Calculated properties

Task: estimate the r2SCAN+rVV10 result for a surface Ir atom (bonded to H and 9 Ir; level with the adsorbate-free surface's top heavy atom; one of 2 alike) beside the adsorbed product of the step AlHMe2 → AlMe2* + H* on uncovered (111) face of iridium (surface concentration Γ = 0.98 nm⁻²) (remark: the product may have lower forms).
Answer: d_Ir-H 1.95 Å, minimum Ir–Ir bond length 2.67 Å and longest Ir–Ir bond length 2.77 Å